Crystal; Symmetry; System; Method; Zero-phonon line for hole capture in charge state -1 [eV]; Relaxation energy E_rel (hole capture, initial charge -1) [eV]; Mean energy of the phonons coupled to hole capture by a centre of charge -1 [meV]; Lower-bound estimate of the Huang–Rhys parameter S for hole trapping in charge state -1; Classical nonradiative hole-trapping barrier (defect charge -1 before capture) [eV]; Luminescence band maximum for radiative capture of a hole by the defect with charge -1 [eV]
magnesium aluminium oxide spinel; Fd3̄m; H in an interstitial position (Hᵢ); r2SCAN with HSE06 band edges; 4.78; 1.57; 77; 20.3; 1.63; 3.20